Task: estimate the HSE06@PBE result for the (010) surface of CsO in Immm (9.5 Å film).
Answer: electron affinity 1.03 eV

Q: What does HSE06@PBE give for a GaAlS3(001) slab in C2/m (thickness t = 20.6 Å)?
A: The electron affinity is 4.89 eV.